| compound | space group | method | result |
|---|---|---|---|
| Al7P4Sb3 | R3m | DFT-PBEsol | atomic volume 23.9 A^3/atom |
| Mo6GaGe | Pm-3 | DFT-r2SCAN | DOS within ~0.4 eV of E_F 0.451 states/eV per atom; VRH shear modulus G 129.2 GPa; Young's modulus (Voigt–Reuss–Hill average) 330.4 GPa; highest phonon frequency at q = 0 for the cell used in the calculation 264.1 cm-1; mixing energy relative to Mo3Ge and Mo3Ga in the Pm-3n structure -9.395 meV/atom; Poisson's ratio from the Hill-averaged bulk and shear moduli 0.279 |